Computed values

compound & case & theory & remark & result \\
\hline
half-Heusler BiNiY & -3% biaxial strain in the (001) plane & GGA-PBEsol & without LO-TO splitting & highest-frequency Γ mode without LO–TO splitting 206 1/cm \\
cubic barium titanium oxide & +0.75% shear strain between [110] and [001] & GGA-PBE & doubtful: it includes the strain energy of another functional's geometry & strain-induced change in total energy 0.306 meV atom⁻¹ \\